DFT results

Formula, Space group, System, Method, Remark, Result
Br2CsFSn, P2_1/m, at 1.5 GPa, r2SCAN+SOC, -, calculated smallest valence-to-conduction band gap at the same k-point 3.144 eV
B2IrTi2, P4/mbm, -, rMS-RPBEl, -, E_f -0.98 eV/atom
ordered Ga0.75Al0.25P0.25As0.75, Pmm2, ε_biax = -1.5% in the (001) plane, optB86b-vdW, -, elastic strain energy 3.728 meV atom⁻¹; average of the two in-plane principal stresses (tension taken as positive) -1.800 GPa
GeInKO6Si, C2, -, PBEsol, -, mean atomic volume 12.9 A^3/atom
NaScTe2, P63/mmc, -, LDA, doubtful, one-third of the trace of the high-frequency dielectric tensor 10.45; isotropically averaged refractive index n(λ → ∞) 3.232
BaMgP2Sr, Cmc2_1, -, mBEEF, -, harmonic mean of the directional hole effective masses 0.536 m0
SrNiCuSi, R3m, -, PET-OMat-S (machine-learned potential), -, E_f -0.39 eV/atom
ordered Hg0.4Zn0.6S0.8Se0.2, Imm2, -, Stillinger-Weber (force field), -, polycrystalline shear modulus in the Voigt-Reuss-Hill approximation 22.83 GPa; Hill-averaged Young's modulus 62.16 GPa; Poisson's ratio (Hill) 0.362; longitudinal sound velocity v_l (polycrystalline) 4.200 km s⁻¹; isotropic aggregate V_S 1.956 km s⁻¹; Debye temperature Θ_D from the average sound velocity 232.7 K
Ca3S7SeZn5, P3m1, -, PET-MAD-S 1.6 (machine-learned potential), -, E_f -1.34 eV/atom
ordered Mg0.4Cd0.6O, I4/mmm, -, r2SCAN, -, mean atomic volume 11.9 A^3/atom
Nb8Tl, Fmmm, using the Nb8Al cell parameters, PBEsol, -, D(E) averaged from about 0.2 eV below to about 0.2 eV above E_F 0.880 states/eV per atom
HgMg2O3, Pmmm, -, PBEsol, without LO-TO splitting, ω_max(Γ) 552 1/cm
MoSi2V2, P4/mbm, -, MACE-MPA-0 (machine-learned potential), -, compression modulus 217 GPa
AsO6SbSr, P312, -, HSE06, -, calculated smallest valence-to-conduction band gap at the same k-point 5.200 eV
CsF6KZr, P312, -, r2SCAN+D3(BJ), -, one-third of the trace of the high-frequency dielectric tensor 1.897; isotropically averaged refractive index n(λ → ∞) 1.377; birefringence (n_e − n_o) -0.021
AuIrSr4, P4/mmm, -, HSE06, -, mean atomic volume 34.6 A^3/atom